Calculated properties

HSE06 on r2SCAN geometries predicts that β-Ga2O3 (C2/m) with La on 4.17% of the Ga sites (1.6×10²¹ cm⁻³) (periodic array of neutral dopants, site beside 6 O, at the undoped r2SCAN lattice, site symmetry m, no spin-orbit coupling) (remark: this method missed its lab check; other states lie between the host-like edges) has a calculated dopant-induced band-gap change ΔEg between host-derived band edges of 0.169 eV.
DFT-HSE06 predicts that Al-site Sb in corundum (alumina) (neutral) has a Sb-O bond length (3 nearest O atoms) of 2.10 Å, a stretching force constant between antimony and each of its 3 nearest oxygen atoms of 7.0 eV/Å², a Sb–O distance (4th to 6th nearest O atoms) of 2.23 Å and a radial spring constant between antimony and the 4th to 6th closest oxygen atoms of 2.3 eV/Å².
PBE0-D3(BJ)//ωB97X-D3(BJ) predicts that the reactant complex of the gas-phase reaction RuCp2 + C6H5OH → Ru(OC6H5)Cp + CpH (singlet; second reactant: a molecular model of a phenolic hydroxyl; surface modeled: an oxidised carbon mask, or a resist) (remark: not checked against measurements) has a H(298 K) − ΣH(free reactants, 298 K) of -32.4 kJ mol⁻¹.
scalar-relativistic r2SCAN predicts that an isolated neutral F–Ca atom pair (lowest electronic state found, the interaction energy over the bare nuclei's repulsion) (remark: not checked against measurements) has a screening function at an interatomic distance of 0.9 Å of 0.0171, a screening function at an interatomic distance of 1 Å of 0.0117, a screening function at an interatomic distance of 1.1 Å of 0.00771, a screening function at an interatomic distance of 1.2 Å of 0.00459, a screening function at an interatomic distance of 1.3 Å of 0.00203 and a screening function at an interatomic distance of 1.4 Å of -8.55e-06.